Computed values

HSE06 predicts that a (110)-oriented surface of ordered Hf0.5Zr1.5Au [P4mm, no. 99] (6.9 Å slab) has a density of states within about 0.2 eV of the Fermi level of 1.066 states/eV per atom.

r2SCAN gives ordered PbSnSe0.5Te0.25S1.25 [Immm, no. 71] a mean distance from S to its 6 nearest neighbours of 3.005 Å.

PBEsol gives ordered RuGe0.5Si0.5 [P21, no. 4] (remark: without LO-TO splitting) a highest zone-center phonon frequency of 428 cm-1.

r2SCAN predicts that Nb2CN [Cmc21, no. 36] has a lattice constant a of 5.725 Å, a lattice constant b of 6.004 Å and a lattice constant c of 5.205 Å.

BEEF-vdW gives a (100)-oriented surface of Sr2TiO3F2 [P4/nmm, no. 129] (5.6 Å slab) an ionization energy of 5.74 eV.

LDA predicts that Pb at the Al position in Cd4Al6O12Te [I-43m, no. 217] (1 of 12 replaced) (remark: doubtful: the moment doesn't fit the electron count, so bands are partly filled on this k-mesh) has a calculated widest gap near the Fermi level of 1.342 eV and a calculated gap between filled and empty levels of 0.000 eV.

DD-r²SCANH predicts that O substituting for N in Ca2BeN2 [I4/mmm] (1 in 10) has a calculated gap between filled and empty levels of 0.000 eV.

WC gives ordered Mg0.5Hg0.5PbP2 [I-4, no. 82] a calculated band gap of 0.00 eV.

PBEsol gives Ni substituting for Zn in Mg5Zn3 [P63/mcm] (1 in 12) a substitution energy of -0.09 eV.

r²SCAN+rVV10 predicts that a (0001)-oriented surface of Cu2Sn3 [P63/mmc, no. 194] (6.3 Å slab) has a density of states within about 0.2 eV of the Fermi level of 0.598 states/eV per atom.

r2SCAN gives the (100) surface of Ru2Si [C2/m] (14.6 Å film) a surface energy of 2.83 J/m2.

r2SCAN gives Ti5Co4Pd [P4/mmm, no. 123] a density of states within about 0.4 eV of the Fermi level of 0.755 states/eV per atom, a spin polarisation near the Fermi level of 46.56 % and a largest spin moment on one atom of 1.235 μB.

PBEsol predicts that CaAlF6 [Fm-3m, no. 225] (remark: without LO-TO splitting) has a highest zone-center phonon frequency of 593 cm-1.

r²SCAN-L predicts that a (110)-oriented surface of Ba4AuAg2 [C2/m, no. 12] (13.8 Å slab) has a density of states within about 0.2 eV of the Fermi level of 0.811 states/eV per atom.

LDA gives a neutral interstitial H atom in Y6Al2N [Fm-3m, no. 225] (36-atom simulation cell, with respect to the elemental phases) (remark: doubtful: it includes the strain energy of another functional's geometry) a formation energy of -1.22 eV.

r²SCAN+SOC predicts that Hg at the Ga position in Cr3GaN [R-3m, no. 166] (1 of 7 replaced) has a density of states within about 0.4 eV of the Fermi level of 0.936 states/eV per atom.

r2SCAN predicts that a neutral vacancy on the Ni sublattice in MnRuNiAl [F-43m, no. 216] (32 atoms per supercell) has a mean outward shift of the defect site's first shell of neighbours of -0.042 Å and a largest shift of a host atom of 0.056 Å.

r2SCAN predicts that TiAu9 [C2/m, no. 12] has a density of states within about 0.4 eV of the Fermi level of 0.433 states/eV per atom.

r2SCAN predicts that a neutral vacancy on the Ag sublattice (site 1 of 2) in LaAg4Zn8 [C2/m, no. 12] (26-atom simulation cell, with respect to the elemental phases) has a formation energy of 0.70 eV.

PET-OMAD-S (machine-learned potential) gives a neutral Hf-on-Nb antisite in HfTa4Nb2C7 [P-1, no. 2] (28-atom simulation cell, with respect to the elemental phases) a formation energy of -0.97 eV.

HSE06 predicts that a neutral Se-on-Pb antisite in PbCd3SSe3 [Pmm2, no. 25] (32 atoms per supercell) has a calculated widest gap near the Fermi level of 1.829 eV and a calculated gap between filled and empty levels of 1.829 eV.

r2SCAN predicts that Si2CSn [Fmm2, no. 42] has a volume of 18.7 Å³/atom.

HSE06+D3(BJ) gives a 2D form of Zr2PS2 [R-3m, no. 166] (1 monolayer) (remark: doubtful: it includes the strain energy of another functional's geometry) a formation energy of -1.63 eV/atom.

MACE-MPA-0 (machine-learned potential) gives CaIrSn [P-62m] a bulk modulus of 81 GPa.

PET-OMat-S (machine-learned potential) predicts that a neutral Pt-on-Fe antisite in TaFePt2 [I4/mmm, no. 139] (36-atom simulation cell, with respect to the elemental phases) has a formation energy of -0.56 eV.

PBEsol predicts that a neutral vacancy on the F sublattice (next to 2 Cu) in CuHgF5 [P-1, no. 2] (28 atoms per supercell) has a net spin moment of the cell of 0.958 μB and a largest spin moment on one atom of 0.921 μB.

r²SCAN+D3(BJ) predicts that As at the N position (site 4 of 4) in ordered MgSn0.5Si0.5N2 [P21, no. 4] (1 of 16 replaced) has a substitution energy of 2.52 eV.

HSE06 predicts that a Te substitutional (site 2 of 2) in 4H-Ge (1 of 72 replaced) has a calculated widest gap near the Fermi level of 0.361 eV.

HSE06+D3(BJ) gives Sb at the S position (site 1 of 5) in ordered MoS1.25Se0.75 [P3m1, no. 156] (dopant: Sb, 6.67%) (remark: doubtful: the k-mesh, or the interpolation on it, may be too coarse) a calculated gap between filled and empty levels of 0.000 eV, a net spin moment of the cell of 1 μB and a largest spin moment on one atom of 0.255 μB.

r²SCAN+SOC predicts that Cd at the Mg position in Mg2LaZn3 [P6/mmm, no. 191] (1 of 12 replaced) (remark: doubtful: it includes the strain energy of another functional's geometry) has a substitution energy of -0.14 eV.

r2SCAN predicts that Nb at the Ge position in ilmenite-type ZnGeO3 [R-3, no. 148] (1 of 8 replaced) has a lattice constant a of 5.020 Å, a lattice constant c of 13.84 Å, a mean distance from the doped site to its 6 nearest neighbours of 2.040 Å and a change in volume per atom of 2.056 %.

r2SCAN predicts that a (100) surface slab of TiVAl2 (~8 Å thick ({110} of the parent tetragonal lattice), outermost Al replaced by Ga) has a work function of 4.19 eV.